At the ωB97X-D3(BJ) level, the protonolysis reaction NbCl5(g) + HBr(g) → NbBrCl4(g) + HCl(g) shows a Nb-Br distance (new bond, first product) of 2.40 angstrom, a Mayer bond order (MBO) of the newly formed Nb–Br bond in the first product of 1.17, a partial atomic charge (Hirshfeld) on Nb in product 1 of 0.71 e, a r_H–Cl (new bond in product 2) of 1.28 angstrom and a Mayer bond order of the new H-Cl bond in the second product of 0.99. At the DFT (r2SCAN) level, La migration by the vacancy mechanism in Zr [P63/mmc] (on Zr's site, paired with a vacancy of Zr) shows a magnetic moment of La at the transition state of 0.01 μB, a saddle-point relaxation volume of -2.6 Å3 and a minimum La-Zr distance at the transition state of 3.14 angstrom. At the r2SCAN ΔSCF level, a Ga atom (with a share of the trapped electrons; neighbours O at 1.89, 1.90 and 1.90 Å; nearest metal Zn at 2.65 Å; 2.68 Å from the defect) at interstitial H (charge -1; as a hydroxyl; nearest metals In at 2.6 Å, In at 2.6 Å, Ga at 2.7 Å, In at 2.7 Å and Ga at 3.0 Å) in amorphous mixed oxide of indium, gallium and zinc in the atomic proportions 3:2:1 (remark: not checked against measurements; a learned potential made the glass; it may ionize in a larger cell; metals trap two of the electrons, and in HSE06 such forms are almost never as stable as charge +1; without the cell's charged background, about 0.2 eV higher per unit of positive charge) shows an E_B(Ga 2p) − ⟨E_B(Ga 2p, defect-free film)⟩ of -1.29 eV. According to hybrid DFT (HSE06), Al on Si's site next to Al on Si's site in beta-Si3N4 [P63/m] (charge -1, spin 1/2, about Cs symmetry, nucleus: Si with 4 N at 1.69 to 1.75 Å, 4.32 Å from the atom with the most spin, mean of 2 alike) (remark: the isotropic part lacks core polarization) has a ²⁹Si principal hyperfine coupling constant (smallest in magnitude) of 0.64 MHz, an intermediate-magnitude principal value of the ²⁹Si hyperfine tensor of 1.07 MHz and a ²⁹Si HF tensor principal value A_ii (largest in magnitude) of 1.14 MHz. According to HSE06 ΔSCF on r2SCAN+rVV10 geometries, a W atom (bonded to 6 C) of intact adsorbed W(CO)6 on bare anatase TiO2(101) (coverage 0.86 per nm²) (remark: its lab check passed, but had no case like this; its calibration, in a metal, may not carry over; less sure for a transition metal in a compound) has a W 4f7/2 binding energy (referenced to the vacuum level of the adsorbate-free surface, calibrated to one measured line) of 37.63 eV. At the RPBE ΔSCF on r2SCAN+rVV10 geometries level, a surface N atom (bonded to 5 Ti, and to Al of the adsorbate; 0.2 Å above the adsorbate-free surface's top heavy atom; one of 2 alike) beside the adsorbed product of the step AlMe2(OiPr) → AlMe(OiPr)* + Me* on bare TiN(100) (coverage 0.86 per nm²) (remark: its lab check passed, but had no case like this; the program warned about the relaxation's electronic state; the product may have lower forms) shows a BE(N 1s) relative to the Fermi edge with single-line experimental calibration of 396.95 eV and a N 1s relative binding energy (substrate line set to zero) of -0.26 eV. At the B3LYP-D4/C-PCM level, the silicon nitride cluster model Si(NH2)2F-N(SiH3)2 in the second intermediate state of its Si–N bond-breaking reaction with aqueous H2PO4⁻ (3 further explicit waters, etchant at 1 mol/L, associative path; at this point: adduct) shows a Si–N_LG distance (LG: leaving group) of 1.734 angstrom, a new-bond length d(Si–O) of 1.641 angstrom and an entering group–reaction centre–leaving group bond angle of 114 deg. At the DD-PBE0 level, amorphous indium gallium oxide (1:1 In:Ga) with one O replaced by F (remark: a learned potential made the glass; not checked against measurements; the sites that gave a value needn't be typical) shows a standard deviation over sites of the Fermi level, counted upwards from the conduction band minimum, at which the ion takes two electrons and parts into a neutral O vacancy and a distant ion (charge +1) of 0.23 eV. According to PBEsol on rescaled r2SCAN geometries, B trapped at a vacancy of N in MoN [Pnma] (B next to 6 Mo) (remark: not checked against measurements) has an interstitial B–vacancy binding energy without zero-point correction (positive = attractive) of 4.41 eV and a vacancy trap binding energy for the boron interstitial (attraction positive, r2SCAN ZPVE included) of 4.40 eV. According to r2SCAN+rVV10, the reaction O-AlMeCl* + O3 → O-AlCl(OOOMe)* (oxidant's insertion; following O-H* + AlMe2Cl → O-AlMeCl* + CH4; the grafted Al is bonded to one O and two OH of the surface) on (0001)-oriented α-Al2O3 with a hydroxylated surface, 15.3 bridge-bonded OH per nm² (1.37 nm² surface cell) (remark: the saddle covers only a later part of the step) has a d(Al–O) at the TS (bond formed) of 1.92 angstrom, a d(C–O) at the TS (bond formed) of 2.43 angstrom, a transition-state interatomic distance of the Al–C bond broken in the reaction of 3.76 angstrom and a lower bound on ν‡ (imaginary mode, absolute value) of 119 cm-1. According to binary-encounter-Bethe (BEB) theory on G0W0 levels//ωB97X-D3(BJ), gaseous ZnH(NHtBu) (name: (tert-butylamido)hydridozinc) (remark: this method missed its lab check) has a total electron ionization (EI) cross-section maximum of 17.4 Å². At the level of a mean-field microkinetic model on rev-vdW-DF2 (worse than guessing on published processes), thermal ALD of ruthenium films on Ru(0001) from the amidinate precursor Ru(Me-amd)2(CO)2 with HCOOH as the second reactant (doses: 10 Pa for 2 s then 100 Pa for 10 s, with 5 s purges, Me-amd: N,N'-dimethylacetamidinate) (remark: this model missed its lab check; the precursor already loosens a ligand as it lands; the model has no sink for the precursor's carbon, so any that stays limits growth; self-limited growth) shows a net GPC (Ru, 400 °C) of 3.6 atoms/nm².